Compound; Case; Functional; Remark; Thermodynamic transition level ε(+1/0) referenced to the valence band maximum of monoclinic ZrO2 [eV]
O vacancy near the interface of monoclinic ZrO2(001) on amorphous SiO2; 0.6 Å into the amorphous SiO2 from interface 2, at a site bonded to 1 Si + 1 Zr; TASK; "one site in one model; a metastable level in HSE06; the same calculation in HSE06 missed its lab check"; 2.81